Calculated properties

Crystal; Space group; Case; Theory; Remark; Result
zinc-blende GaAs; F-43m; N on As's site next to Se on As's site, charge 0, spin 1/2, about Cs symmetry, nucleus: Ga with 4 As at 2.45 to 2.47 Å, 7.61 Å from the atom with the most spin, mean of 2 alike; HSE06; "this charge is never the stable one; the cell is far too small for this state; rough, as it's sensitive to the k-mesh; the isotropic part lacks core polarization"; "⁶⁹Ga isotropic hyperfine coupling 149 MHz; axial hyperfine coupling constant b of ⁶⁹Ga (with A∥ = a + 2b) 2.16 MHz"
Sn in place of one Zr atom 1.1 Å below the Si-terminated ZrSi2(021) surface; -; axes c < a < b, Sn relaxes off the site; rev-vdW-DF2; this method missed its lab check on pure metals; substitution energy E_sub (Sn from solid α-Sn, Zr to solid Zr) 2.82 eV